Calculated properties

hydroxylated anatase TiO2 (001) facet with 4.7 singly coordinated OH groups per nm², surface Ti atom (bonded to 5 O, and to Cl of the adsorbate; 1.6 Å below the adsorbate-free surface's top heavy atom; one of 2 alike) beside intact adsorbed Si(nPr)Cl3, coverage 0.78 per nm² by PBEsol ΔSCF on r2SCAN+rVV10 geometries (remark: its lab check passed, but had no case like this; the real surface's full reconstruction is left out; its calibration, in a metal, may not carry over; less sure for a transition metal in a compound) => Ti 2p3/2 core-level binding energy (CLBE, from the surface's pre-adsorption vacuum level, aligned to one measured peak) 462.97 eV
clean (100)-oriented TiN surface, surface Ti atom (bonded to 5 N, and to C of the adsorbate; 0.1 Å above the adsorbate-free surface's top heavy atom) beside the adsorbed product of the step AlEt3 → AlEt2* + Et*, coverage 0.86 per nm² by RPBE ΔSCF on r2SCAN+rVV10 geometries (remark: its lab check passed, but had no case like this; its calibration, in a metal, may not carry over; the product may have lower forms) => Ti 2p3/2 BE (vs. E_F, one-point calibration to experiment) 455.00 eV
amorphous HfO2 sandwiched between TiN(001) electrodes, Ti atom (bonded to 6 N at 2.08 to 2.22 Å; bonded to the added N; in the electrode's outer plane) at interstitial N (2.2 Å into the amorphous HfO2 from the electrode's outer plane) in a stack by r2SCAN ΔSCF (remark: atoms' shifts narrowly missed their lab check; one small model of the interface; the stack has a lower, rebuilt form; includes a wider rearrangement of the stack) => Fermi-level-referenced Ti 2p3/2 binding energy (calibrated with one measured line) 455.50 eV, Ti 2p BE shift vs. the mean BE inside the defect-free electrode 0.32 eV
bare C54-TiSi2(001), surface Ti atom (bonded to 6 Si, and to N, O and C of the adsorbate; level with the adsorbate-free surface's top heavy atom) beside reacted Co(CO)3(NO) (split into C3CoO3 (on Si and Ti), N (on Si and Ti) and O (on Si and Ti)), coverage 0.64 per nm² by RPBE ΔSCF on r2SCAN+rVV10 geometries (remark: its lab check passed, but had no case like this; the thin slab distorts; the surface is metastable, as it has a lower form; its calibration, in a metal, may not carry over; other products may be lower) => Ti 2p3/2 BE (vs. E_F, one-point calibration to experiment) 454.07 eV